Computed values

crystal, system, method, remark, result
cyclo-C(O)CCCHCHCHCHCH adsorbed on Cu(111), -, r²SCAN+rVV10//rev-vdW-DF2, the same calculation in rev-vdW-DF2 missed its lab check, "formation energy (against H2O(g), CH4(g) and H2(g)) 12.46 eV"
star-C4 adsorbed on Si-terminated MnP-type RhSi(011) (axes b < a < c), star-C4: three bare carbon atoms around a fourth, rev-vdW-DF2, this method missed its lab check, formation energy (against CH4(g) and H2(g)) 9.67 eV
Cl interstitial in an amorphous In-Zn mixed oxide (In:Zn = 1:1 by moles of metal), "at a site where it rests at charge -1 as a chloride ion, with Cl bonded to In at 2.51 Å, Zn at 2.57 Å, Zn at 2.69 Å, Zn at 2.75 Å, Fermi level at the conduction band minimum, against ½Cl2", DFT (r2SCAN), a learned potential made the glass; not checked against measurements; one site in one model, formation energy (charge -1) -0.09 eV
interstitial H2 in amorphous In-Zn-O (In:Zn = 1:3), "avg. of sites next to voids, EC − EF = 0, ref. H2(g)", HSE06 (relaxed in HSE06), a learned potential made the glass; not checked against measurements, "formation energy (charge 0, where H2 stays whole) 0.45 eV"
CH3O adsorbed on Mo(110) precovered with 2.3 (Cp) per nm², 1.75 nm² cell, rev-vdW-DF2, this method missed its lab check on clean surfaces, "formation energy (against CH4(g), H2O(g) and H2(g)) -0.40 eV"
fluorine interstitial (F_i) in amorphous InGaZnO4, "at a site where it rests at charge -1 as a fluoride ion, with F bonded to Ga at 2.06 Å, Ga at 2.23 Å, In at 2.24 Å, In at 2.61 Å, Fermi level at the conduction band minimum, against ½F2", HSE06 (relaxed in HSE06), a learned potential made the glass; not checked against measurements; one site in one model, formation energy (charge -1) -2.79 eV
interstitial Si near the interface of SiO2 on Si3N4, "6.6 Å into the amorphous Si3N4 from interface 2, bonded to 4 N at charge +4, bonded to 1 H + 2 N + 1 Si at charge -2, Fermi level at the VBM of amorphous Si3N4, against Si", hybrid DFT (HSE06), one site in one model; includes a wider rearrangement of the stack; not converged with the cell's size; not checked against measurements, formation energy (charge -1) 3.77 eV
adsorbed Ta(NH3)Cl2 species on the N-terminated (10-11) facet of ε-phase TaN, -, r²SCAN+rVV10//rev-vdW-DF2, the same calculation in rev-vdW-DF2 missed its lab check, "formation energy (against Ta(s), HCl(g), NH3(g) and H2(g)) -5.21 eV"
N(CH3)2* on Al-terminated RuAl(100), -, r²SCAN+rVV10//rev-vdW-DF2, the same calculation in rev-vdW-DF2 missed its lab check, "formation energy (against CH4(g), NH3(g) and H2(g)) 1.15 eV"
an O vacancy near the interface of amorphous SiO2 on amorphous InGaZnO4 (model 2), "1.8 Å into the amorphous SiO2 from interface 2, at a site bonded to 1 In + 1 Si, Fermi level at the VBM of amorphous InGaZnO4, against O2 molecules", DFT (r2SCAN), one site in one model; not checked against measurements, formation energy (charge +1) 3.19 eV; formation energy (charge 0) 4.67 eV
O interstitial in an amorphous In-Ga mixed oxide (In:Ga = 1:1 by moles of metal), "peroxide dumbbell when relaxed at charge 0, O–Ga 2.00 Å and O–In 2.16 Å at one end, O–In 2.22/2.34/2.53 Å at the other, εF at CBM, vs. ½O2", DFT (r2SCAN), "a learned potential made the glass; not checked against measurements, and a related check on crystals missed; one site in one model", formation energy (charge 0) 0.76 eV; formation energy (charge -2) -0.57 eV
interstitial O2 in an amorphous In–Ga–Zn oxide with atomic ratio In:Ga:Zn = 2:1:1, "site: beside a void, species at charge 0: triplet O2, metal bonds: In at 2.43 Å for one O and none for the other, Fermi level: CBM, reference: O2 gas", HSE06 (relaxed in HSE06), "a learned potential made the glass; not checked against measurements, and a related check on crystals missed; without dispersion; one site in one model", formation energy (charge 0) 1.17 eV; formation energy (charge -1) 0.30 eV; formation energy (charge -2) -0.02 eV